With PBEsol ΔSCF on r²SCAN+rVV10 geometries, we obtain for an I atom (bonded to 4 Cu of the surface; one of 2 alike) of reacted SiH2I2 (split into SiH2 (on Cu) and 2 × I (on Cu)) on adsorbate-free Cu(100) (surface coverage 0.99 nm⁻²) (remark: its lab check passed, but had no case like this; other products may be lower) a core-level I 3d5/2 binding energy (from the Fermi level, calibrated to one measured line) of 619.65 eV. With PBEsol ΔSCF on r²SCAN+rVV10 geometries, we obtain for an I atom (in H2ISi; bonded to Si) of reacted SiH2I2 (split into H2ISi (on O) and I (on La)) on hexagonal La<sub>2</sub>O<sub>3</sub>(0001) hydroxylated to 10.0 OH groups/nm² (surface coverage 0.83 nm⁻²) (remark: its lab check passed, but had no case like this; one of several forms of this termination; the surface is metastable, as it has a lower form; other products may be lower; a little less sure, as it converged slowly) a core-level I 3d5/2 binding energy (from the vacuum level of the adsorbate-free surface, calibrated to one measured line) of 623.87 eV.